First-principles data

CuGaGeS₄ (I4̄, no. 82) / r²SCAN+rVV10 / net moment 0.0 μB per atom
nickel cobalt oxide (NiCoO₃) (R3̄, no. 148) / r²SCAN / largest atomic moment 1.16 μB / magnetisation 0.27 T / size of the spin polarisation at Fermi level 100 % / lead of parallel spins over the best other order 55 meV per magnetic atom
NiMnTiO4 (P4322) / r²SCAN+U / largest atomic moment 4.01 μB / magnetisation 0.45 T / lead of parallel spins over the best other order -35 meV per magnetic atom
sodium lanthanum sulfate (P1̄, no. 2) / the Bethe-Salpeter equation for an X-ray absorption spectrum (on r²SCAN's bands) (remark: at one of O's 8 sites) / cross-section at the first peak of the O K edge by the Bethe-Salpeter equation 2.64 Mb